First-principles data

Q: What does r²SCAN give for monoclinic Na2OHCl (P21/m)?
A: The O 2p electron count per atom (filled states) is 5.2, the normalized first moment of the occupied O 2p projected density of states about the VBM is -1.27 eV, the H 1s electron count per atom (filled states) is 0.3, the normalized first moment of the occupied H 1s projected density of states about the VBM is -4.23 eV, the Cl 3p electron count per atom (filled states) is 5.7 and the normalized first moment of the occupied Cl 3p projected density of states about the VBM is -1.60 eV.

Task: estimate the r²SCAN result for tetragonal Zn3AgLa4 (P4/mmm).
Answer: total magnetic moment per atom 0.05 μ_B/atom

Q: What does r2SCAN+rVV10 give for triclinic C10H12N4O5S (P1)?
A: The m*_DOS (electrons) is 13 m_e, the effective DOS Nc (T = 300 K) is 1.1e+21 per cm³, the energy difference between the first and second conduction bands is 0.79 eV, the effective hole mass is 8.9 m_e, the hole DOS effective mass is 9.3 m_e and the effective density of states for holes at T = 300 K is 7.2e+20 per cm³.

Q: What does r2SCAN with spin–orbit coupling give for trigonal CaHfP2O8 (P-3m1)?
A: The spin-splitting energy ΔE (VB) is 0.00 meV, the k-linear spin-splitting coefficient of the valence band is 0.00 eV Å, the CB spin splitting is 0.00 meV and the SOC-induced spin-splitting parameter α (conduction band) is 0.00 eV Å.

Q: What does r²SCAN give for cubic AmBa2NaO6 (Fm-3m)?
A: The average partial charge on sodium by Bader partitioning is 0.87 e, the average partial charge on barium by Bader partitioning is 1.63 e, the average partial charge on americium by Bader partitioning is 2.50 e and the average partial charge on oxygen by Bader partitioning is -1.10 e.

Task: estimate the r2SCAN+rVV10 result for C22H16O2 (Pc).
Answer: E_hull 179 meV per atom, cohesive energy 5.39 eV/atom and mass density 1.38 g cm⁻³

Q: What does HSE06 give for monoclinic potassium disilicate (K2Si2O5) (Cc)?
A: The computed E_gap is 6.17 eV.

Task: estimate the r²SCAN result for Pd6AgAu (P4/mmm).
Answer: bulk modulus 166 GPa

Q: What does r²SCAN give for Zr3Rh2Ga4 (P-6)?
A: The Ga 4p electron count per atom (filled states) is 2.3 and the EF-referenced center of mass of the occupied Ga 4p partial DOS is -3.03 eV.

Task: estimate the HSE06 result for rhombohedral RuAg2TlCl6 (R-3).
Answer: magnitude of the largest Ru magnetic moment within atomic spheres 0.77 μB

Q: What does HSE06 give for C19H14Cl2N2O (P-1)?
A: The computed smallest direct gap is 2.60 eV and the computed SOC-corrected band gap is 2.57 eV.

Q: What does r²SCAN give for perovskite EuLiH3?
A: The logarithmic derivative of the magnetic moment with respect to volume is 0.00 and the incompressibility K is 48.6 GPa.

Q: What does r2SCAN+U+rVV10 give for PbMnInBr5 (C2/c)?
A: The average partial charge on lead by Bader partitioning is 1.22 e, the average partial charge on manganese by Bader partitioning is 1.32 e, the average partial charge on indium by Bader partitioning is 0.77 e and the average partial charge on bromine by Bader partitioning is -0.66 e.

Q: What does r²SCAN give for tetragonal SnPd2CaSb (P4/nmm)?
A: The Re εr at 633 nm wavelength is -9.5 and the imaginary part of the relative permittivity at 633 nm is 9.1.

Q: What does r²SCAN give for tetragonal Au3MoTi4 (P4/mmm)?
A: The computed SOC-corrected band gap is 0.00 eV.

Q: What does r2SCAN+U give for orthorhombic FeGaO3 (Pna21)?
A: The O 2p electron count per atom (filled states) is 5.1 and the normalized first moment of the occupied O 2p projected density of states about the VBM is -2.89 eV.

Q: What does r²SCAN give for Ti6Fe5Ir (Cmmm)?
A: The total magnetic moment per atom is 0.11 μ_B/atom.

Q: What does HSE06 give for rhombohedral Al4CdSb4S (R3m)?
A: The computed smallest direct gap is 1.35 eV, the computed SOC-corrected band gap is 1.13 eV and the computed smallest direct gap including spin–orbit coupling (SOC) is 1.13 eV.

Q: What does r²SCAN give for tetragonal TiYAs (I4/mmm)?
A: The Y 4d electron count per atom (filled states) is 2.3, the EF-referenced center of mass of the occupied Y 4d partial DOS is -2.03 eV, the Ti 3d electron count per atom (filled states) is 2.9, the EF-referenced center of mass of the occupied Ti 3d partial DOS is -1.35 eV, the As 4s electron count per atom (filled states) is 1.5 and the EF-referenced center of mass of the occupied As 4s partial DOS is -11.51 eV.

Q: What does r2SCAN+U+rVV10 give for orthorhombic MnCuK2Cl5 (Cmc21)?
A: The magnitude of e²qQ/h at the Mn site is 18.7 MHz and the highest NQR transition frequency for Mn is 5.04 MHz.

Q: What does r²SCAN give for trigonal Ga2CrV3C2 (P3m1)?
A: The minimum chromium–carbon bond distance d_min is 1.99 Å, the minimum vanadium–carbon bond distance d_min is 2.01 Å, the minimum chromium–gallium bond distance d_min is 2.68 Å and the minimum vanadium–gallium bond distance d_min is 2.69 Å.

Task: estimate the r2SCAN shifted to the HSE06 gap result for orthorhombic SnCuYSe3 (Cmcm).
Answer: n∞ 3.18, high-frequency dielectric constant 10.1, refractive index at a wavelength of 589 nm 3.78, long-wavelength refractive-index anisotropy 0.232, Δn(589 nm) 0.389 and direct absorption edge (α = 1 μm⁻¹) 2.14 eV

Q: What does r2SCAN+U+rVV10 give for monoclinic FeSrTl2Cl6 (P21/c)?
A: The Fe spin moment magnitude (with SOC) is 3.62 μB.

Task: estimate the r²SCAN result for tetragonal Ru5MoY2B2 (P4/mbm).
Answer: L* (CIELAB colour) 80, a* -1, b* 0.00 and colour coordinate C* (CIELAB) 1